Compound	Method	Remark	Reaction threshold energy from thermochemistry at 0 K [eV]
gas-phase ion-pair formation e⁻ + LaCl2(NMe2) → LaCl2⁺ + NMe2⁻ + e⁻	CCSD(T)//ωB97X-D3(BJ)	not checked against measurements	9.23
gas-phase dissociative ionization e⁻ + SiH(NMe2)3 → SiH(NMe2)2 + NMe2⁺ + 2 e⁻	ωB97M-V//ωB97X-D3(BJ)	not checked against measurements; a ground state's spin is unsure; the ion is taken intact, though it has a lower isomer	13.02
gas-phase DEA reaction GaFI + e⁻ → GaF + I⁻	r²SCAN-D4//ωB97X-D3(BJ)	not checked against measurements	-2.02
the gas-phase dissociative electron attachment e⁻ + Al(SiH3)2 → Al(SiH3) + SiH3⁻	B2GP-PLYP-D3(BJ)//ωB97X-D3(BJ)	not checked against measurements	0.44
gas-phase DEA reaction WSCl + e⁻ → WS + Cl⁻	B2GP-PLYP-D3(BJ)//ωB97X-D3(BJ)	not checked against measurements; a ground state's spin is unsure; spin-contaminated	1.18
gas-phase dissociative electron attachment e⁻ + SiH3(SMe) → SiH2(SMe)⁻ + H	B2GP-PLYP-D3(BJ)//ωB97X-D3(BJ)	not checked against measurements	2.15
reaction Si(O)H2(g) + e⁻ → SiH2⁻(g) + O(g)	CCSD(T)//ωB97X-D3(BJ)	not checked against measurements	5.17
the gas-phase dissociative electron attachment e⁻ + Ti(OMe)3(SMe) → Ti(OMe)2(SMe) + OCH3⁻	PBE0-D3(BJ)//ωB97X-D3(BJ)	not checked against measurements	2.53
gas-phase dissociative ionization e⁻ + PH2(NMe2) → PH(NMe2) + H⁺ + 2 e⁻	B2GP-PLYP-D3(BJ)//ωB97X-D3(BJ)	not checked against measurements	16.61
Cl-atom loss on electron ionization of gaseous NHCl (products: NH⁺ + Cl + 2 e⁻)	PBE0-D3(BJ)//ωB97X-D3(BJ)	not checked against measurements; a ground state's spin is unsure	16.45
gas-phase dissociative electron attachment e⁻ + NbO(OMe) → Nb(OMe) + O⁻	ωB97M-V//ωB97X-D3(BJ)	not checked against measurements	5.94
the gas-phase dissociative ionization e⁻ + SiS2 → SiS + S⁺ + 2 e⁻	PBE0-D3(BJ)//ωB97X-D3(BJ)	not checked against measurements	13.96